Calculations on monoclinic sodium metathioantimonite [C2/c, #15] with diffusion Monte Carlo on cohesion (with LDA's fixed nodes) yield a cohesive energy E$_{coh}$ from diffusion quantum Monte Carlo of 3.21 eV/atom.

Calculations on Au1 P1 Y2 [Cmcm, #63] with DFT-r2SCAN yield a volume per atom of 23.7 Å^3/atom.

With DFT-r2SCAN, we obtain for inverse Heusler Fe$_2$CoAl a formation energy per atom of -0.22 eV/atom.

With r2SCAN, harmonic, we obtain for Ir2 Li1 Si1 [Fm-3m, #225] a r2SCAN-calculated lowest optical vibrational frequency at Γ (minus sign for imaginary modes) of 177 cm^-1, a highest Γ-point phonon frequency without LO-TO splitting (r2SCAN) of 529 cm^-1, a softest cell-doubling zone-boundary phonon in r2SCAN (imaginary frequencies given as negative) of 113 cm^-1, a most negative vibrational frequency with the r2SCAN meta-GGA (0 if all frequencies are real) of 0 cm^-1, a highest frequency in the r²SCAN phonon dispersion of 538 cm^-1 and a ⟨ω$_{ph}$⟩ (r2SCAN) of 282 cm^-1.